Computed values

## amorphous InGaZnO4 of low density (5.53 g/cm³), O atom (bonded to 1 In, 1 Ga and 2 Zn; 2.72 Å from the defect) at interstitial H (charge +1; as a hydroxyl; nearest metals In at 2.6 Å, In at 2.7 Å, Zn at 2.8 Å, Zn at 3.0 Å and In at 3.1 Å)
r²SCAN results
remark: not checked against measurements; a learned potential made the glass; without the cell's charged background, about 0.2 eV higher per unit of positive charge; with the core hole its sign may differ
initial-state O 1s binding-energy shift (relative to its element's mean in the defect-free film): 0.50 eV
initial-state O 1s binding-energy shift (relative to the same atom without the defect): -0.01 eV